We ran DFT-HSE06 on V₆B₃C in Amm2 and found that its computed band gap is 0.00 eV.